DFT results

At the PBE level, Pt3Zn3Ge2 (R3m) shows a calculated bandgap of 0.00 eV.